Calculations on VRu5 (Cmmm) with PBEsol+DMFT yield a maximum dynamically screened moment of a d shell in the paramagnetic state of 0.170 μ_B, a largest instantaneous d-shell magnetic moment of 1.831 μ_B and a quasiparticle mass enhancement 1/Z of 1.224.